DFT results

Crystal & Case & Functional & Remark & Migration energy barrier to a distance of 10 Å, referenced to the lowest site [eV] \\
\hline
interstitial Sn in OSG (SiCOH) (a quarter of bridging linkages CH$_2$) & total charge 0, sample mean over the set of cells & PBEsol on r²SCAN geometries & not checked against measurements; the glass is a bond-switching model & 2.12 \\
Al interstitial in a-CaMgSi$_2$O$_6$ & total charge +3, sample mean over the set of cells & DD-PBE0 on r²SCAN geometries & not checked against measurements; a learned potential made the glass; a lower path may be missing & 4.12 \\
one additional In atom in an amorphous SiOₓ network with x = 1.5 & total charge +1, sample mean over the set of cells & HSE06 on r²SCAN geometries & not checked against measurements; the glass is a bond-switching model & 1.50 \\
interstitial La in organosilicate glass (SiCOH) with a CH3/Si ratio of 2/3 & total charge +1, sample mean over the set of cells & HSE06 on r²SCAN geometries & not checked against measurements; the glass is a bond-switching model; charge or spin leaves the guest in some cells; a saddle is unconfirmed; a lower path may be missing & 3.71 \\